Computed values

Hf$_{2}$NiCu$_{3}$AlGa [P3m1, No. 156], 2 + 2 superlattice / DFT (r2SCAN) / volume: 14.7 Å³ per atom